Simulation summary

Hf2Zr3S7Se3, V substituting for Hf (next to 2 S and 4 Se) in a sheet, 1 in 4
functional: PET-OMat-S (machine-learned potential)
substitution energy: 2.6 eV

MnPd12Au3 [P4/mmm], Zn_Pd center (site 5 of 5), on 1 of 24 sublattice sites
functional: r²SCAN
remark: doubtful
net spin moment of the cell: 11.37 μB

RbLiCuAs [P2_1/m]
functional: PBEsol
mean distance from Li to its 8 nearest neighbours: 2.853 Å

IrAg2CuAl4 [P3m1], neutral O_i center, 32-atom host supercell, chemical potentials taken from the elemental phases
functional: LDA
remark: doubtful: it includes the strain energy of another functional's geometry
formation energy: -2.9 eV

Mn2Al5Ga [Cmmm]
functional: HISS
magnetic moment: 0.9 μB/atom

Ba3Ag4Sn2 [C2/m], (001)-oriented surface, t_film = 9.3 Å
functional: PBEsol
surface energy: 0.5 J/m2

Si7CGe6 [R3], Ga_Si center (site 3 of 3), on 1 of 14 sublattice sites
functional: PBEsol
substitution energy: 0.5 eV

SrIrCuO5 [C2/c], (110) surface, 10.1 Å film
functional: MACE-MPA-0 (machine-learned potential)
surface energy: 0.6 J/m2